Calculated properties

TiAlN2 [I41/amd], V on Al's site, an ordered alloy | optB86b-vdW on r²SCAN geometries | V site moment, m(V): 0 Bohr magnetons
amorphous Ga-Zn oxide (Ga:Zn = 1:5), Zn atom (bonded to 3 O; to 4 O without the defect; 2.02 Å from the defect) at an O vacancy (charge 0; the missing O was bonded to 4 Zn; nearest metals Zn at 1.6 Å, Zn at 1.7 Å, Zn at 1.7 Å, Zn at 2.0 Å and Zn at 3.1 Å) | HSE06 on r²SCAN geometries (remark: such values missed their lab check; a learned potential made the glass) | ⁶⁷Zn quadrupole coupling C_Q (eQV_zz/h): 38.2 MHz